Computed values

- Ti2CoPd2Si4 (P-3m1), +1.6% uniaxial strain along [11-20], other dimensions held: r²SCAN mean distance to the nearest neighbour 2.420 Å, shortest distance from Ti to its first shell of neighbours 2.349 Å, longest distance from Ti to its first shell of neighbours 2.537 Å
- HfSn3S7Se (R3m), -2.4% biaxial strain in the (0001) plane: M06-2X calculated smallest direct gap 3.961 eV
- HgK2Se4Si (I-42m, #121), constrained to the K2HgGeSe4 lattice: MACE-MPA-0+D3(BJ) (machine-learned potential) bulk modulus 25 GPa
- HfNb2S8Ta (C2/m, #12), (100) biaxial strain, ε = +3%: rVV10 density of states within about 0.4 eV of the Fermi level 0.460 states/eV per atom, energy relative to the unstrained cell 19.21 meV/atom, mean in-plane stress, positive in tension 4.644 GPa
- GeMoSi2Ti4 (Imm2, #44), (001) biaxial strain, ε = +2.4%: OFR2 density of states within about 0.2 eV of the Fermi level 0.613 states/eV per atom
- NiCu6 (C2/m), +1.5% uniaxial strain along [010]: HSE12 volume 11.8 Å³/atom
- BiCaCu (P63mc, #186): HSE (remark: doubtful: it includes the strain energy of another functional's geometry) energy relative to the P63/mmc structure 10.42 meV/atom
- Ba2BrP (R-3m, #166): r²SCAN bulk modulus 29 GPa